We ran r2SCAN on Zn5Pd6Si (Immm) and found that its average Bader volume per Pd atom is 16.4 Å^3, its average Bader volume per Zn atom is 11.4 Å^3 and its average Bader volume per Si atom is 11.1 Å^3.

We ran r²SCAN+rVV10 on Cs2AgAsSe4 (P-1) and found that its average Bader volume per Cs atom is 38.6 Å^3, its average Bader volume per Ag atom is 23.4 Å^3, its average Bader volume per As atom is 17.7 Å^3 and its average Bader volume per Se atom is 36.3 Å^3.

When IrLiK2F6 (Fm-3m) is calculated with r2SCAN, the average Bader volume per K atom is 17.4 Å^3, the average Bader volume per Li atom is 2.9 Å^3, the average Bader volume per Ir atom is 13.3 Å^3 and the average Bader volume per F atom is 13.3 Å^3.

When W6B4C (Pbam) is calculated with r2SCAN, the average Bader volume per W atom is 12.9 Å^3, the average Bader volume per B atom is 8.6 Å^3 and the average Bader volume per C atom is 8.8 Å^3.

When IrY2O6 (P42/mnm) is calculated with r2SCAN, the average Bader volume per Y atom is 12.6 Å^3, the average Bader volume per Ir atom is 10.6 Å^3 and the average Bader volume per O atom is 14.2 Å^3.

We ran r²SCAN+rVV10 on SrRaBr4 (R-3m) and found that its average Bader volume per Ra atom is 31.1 Å^3, its average Bader volume per Sr atom is 20.2 Å^3 and its average Bader volume per Br atom is 39.9 Å^3.

When Bi2SnIn (Fm-3m) is calculated with r²SCAN+rVV10, the average Bader volume per In atom is 25.1 Å^3, the average Bader volume per Sn atom is 27.1 Å^3 and the average Bader volume per Bi atom is 31.2 Å^3.

When Ga3InPt4Sr2 (P-4m2) is calculated with r2SCAN, the average Bader volume per Sr atom is 18.1 Å^3, the average Bader volume per Pt atom is 26.3 Å^3, the average Bader volume per In atom is 19.1 Å^3 and the average Bader volume per Ga atom is 15.2 Å^3.

When Al5CuPdLa (Imm2) is calculated with r2SCAN, the average Bader volume per La atom is 22.8 Å^3, the average Bader volume per Pd atom is 32.9 Å^3, the average Bader volume per Cu atom is 25.7 Å^3 and the average Bader volume per Al atom is 12.6 Å^3.

When TbAg(C2O4)(SO4)·H2O (C2/m) is calculated with r²SCAN+rVV10, the average Bader volume per Ag atom is 19.6 Å^3, the average Bader volume per Tb atom is 13.3 Å^3, the average Bader volume per H atom is 1.7 Å^3, the average Bader volume per C atom is 4.6 Å^3, the average Bader volume per S atom is 3.5 Å^3 and the average Bader volume per O atom is 15.3 Å^3.

When YRh2Zn (P4/mmm) is calculated with r2SCAN, the average Bader volume per Y atom is 12.8 Å^3, the average Bader volume per Rh atom is 19.4 Å^3 and the average Bader volume per Zn atom is 13.4 Å^3.

When Tl2AsOF5 (I4mm) is calculated with r²SCAN+rVV10, the average Bader volume per Tl atom is 27.6 Å^3, the average Bader volume per As atom is 5.5 Å^3, the average Bader volume per O atom is 15.6 Å^3 and the average Bader volume per F atom is 14.1 Å^3.